Calculated properties

H interstitial in an amorphous In-Si mixed oxide (In:Si = 14:1 by moles of metal), q = -1, O–H group with O–In = 2.20, 2.25, 2.29 Å and H···O = 1.84 Å to the next O; r2SCAN (remark: a learned potential made the glass; this method's wavenumbers just missed their lab check); harmonic O-H stretching frequency: 3508 cm^-1; O–H bond distance: 0.976 angstrom; q_Bader(H): 0.58 e